DFT results

- AlTi2C MAX phase (P6_3/mmc): AM05 density of states within about 0.4 eV of the Fermi level 0.393 states/eV per atom
- Pt9RuMg2 (P4/mmm), neutral V_Mg center, 24-atom host supercell: HSE12s density of states within about 0.4 eV of the Fermi level 0.628 states/eV per atom